r²SCAN+U gives YMoO$_3$ (Pnma) a C$_{11}$ of 356 GPa, a C$_{12}$ of 142 GPa, a C$_{13}$ of 169 GPa, a C$_{22}$ of 237 GPa, a C$_{23}$ of 119 GPa and a C$_{33}$ of 269 GPa.

r2SCAN gives Ti2TaZn (P4/mmm) a C$_{11}$ of 143 GPa, a C$_{12}$ of 113 GPa, a C$_{13}$ of 101 GPa, a C$_{33}$ of 167 GPa, a C$_{44}$ of 65.6 GPa and a C$_{66}$ of 77.9 GPa.

r2SCAN predicts that Ca$_2$Ru$_{12}$P$_7$ (P$\bar{6}$) has a C$_{11}$ of 342 GPa, a C$_{12}$ of 193 GPa, a C$_{13}$ of 152 GPa, a C$_{33}$ of 315 GPa and a C$_{44}$ of 130 GPa.

r2SCAN gives MgIr$_4$Ge$_6$ (I$\bar{4}$2m) a C$_{11}$ of 289 GPa, a C$_{12}$ of 99.6 GPa, a C$_{13}$ of 104 GPa, a C$_{33}$ of 299 GPa, a C$_{44}$ of 84.8 GPa and a C$_{66}$ of 44.2 GPa.

r²SCAN+rVV10 predicts that Y3AsTe2 (Immm) has a C$_{44}$ of 27.6 GPa, a C$_{55}$ of 72.1 GPa and a C$_{66}$ of 25.5 GPa.

r²SCAN+U gives Co2GeO3 (P-1) a C$_{24}$ of -1.9 GPa, a C$_{25}$ of -7.5 GPa, a C$_{26}$ of 4.8 GPa, a C$_{34}$ of 8.9 GPa, a C$_{35}$ of -14.5 GPa and a C$_{36}$ of 4.5 GPa.

r2SCAN gives MnRh$_6$Ga (P4/mmm) a C$_{11}$ of 392 GPa, a C$_{12}$ of 115 GPa, a C$_{13}$ of 191 GPa, a C$_{33}$ of 312 GPa, a C$_{44}$ of 146 GPa and a C$_{66}$ of 52.2 GPa.

r2SCAN gives CrRh4Ir (Cmmm) a C$_{11}$ of 420 GPa, a C$_{12}$ of 175 GPa, a C$_{13}$ of 192 GPa, a C$_{22}$ of 429 GPa, a C$_{23}$ of 175 GPa and a C$_{33}$ of 424 GPa.

r²SCAN+rVV10 predicts that Mg$_3$TeSe$_2$ (Cc) has a C$_{46}$ of -6.8 GPa.

r2SCAN gives FeNiSb$_4$ (P2/m) a C$_{46}$ of 0.6 GPa.

r²SCAN+U+rVV10 gives W$_2$NCl$_8$ (P$\bar{1}$) a C$_{44}$ of 8.0 GPa, a C$_{55}$ of 8.9 GPa, a C$_{66}$ of 4.7 GPa, a C$_{14}$ of 0.1 GPa, a C$_{15}$ of -3.6 GPa and a C$_{16}$ of 1.1 GPa.

r2SCAN predicts that Sc$_2$MoMn$_3$ (C2/m) has a C$_{11}$ of 131 GPa, a C$_{12}$ of 40.3 GPa, a C$_{13}$ of 44.7 GPa, a C$_{22}$ of 144 GPa, a C$_{23}$ of 46.6 GPa and a C$_{33}$ of 153 GPa.